Calculated properties

We ran r2SCAN on BaRh2 (space group Fd-3m) and found that its ħω_p (intraband, unscreened) is 3.97 eV, its energy of the lowest-lying plasmon is 8.86 eV, its plasmonic FOM (−Re ε/Im ε) at 633 nm is 0.16, its solar energy absorption of an opaque layer is 40 %, its luminous transmittance of a 10 nm thick film is 27 % and its mean interband ε″ (800–2500 nm) is 42.

When monoclinic Pd8GaGe2 (space group C2/m) is calculated with r2SCAN, the Pd–Ge nearest-neighbor distance is 2.44 Å and the Pd–Ga nearest-neighbor distance is 2.54 Å.

We ran HSE06 on orthorhombic Cs2ZrAs2 (space group Ibam) and found that its computed band gap E_g is 1.16 eV.

We ran r2SCAN on monoclinic Sr3AuZn3 (space group C2/m) and found that its average net Bader charge per Sr atom is 1.30 e, its average net Bader charge per Au atom is -1.38 e and its average net Bader charge per Zn atom is -0.84 e.

When cubic Hg3BeTe4 (space group P-43m) is calculated with r2SCAN+rVV10, the energy separation ΔE to the next valence band is 0.00 eV.

When rhombohedral Li2Fe3PtO8 (space group R-3m) is calculated with r2SCAN+U, the iron site moment is 3.90 μ_B and the platinum site moment is -0.08 μ_B.

When ErMn6Sn6 (space group P6/mmm) is calculated with r2SCAN (remark: metallic, and in good metals electrons carry most of the heat), the B/G is 1.30, the longitudinal wave velocity is 4.04 km/s, the transverse elastic wave velocity v_t is 2.49 km/s, the Debye velocity is 2.75 km/s, the T_Debye is 305 K and the minimum lattice thermal conductivity κ_min is 0.70 W/m·K.

When tetragonal PuNi2Si2 (space group I4/mmm) is calculated with r2SCAN, the computed E_gap with SO coupling is 0.00 eV.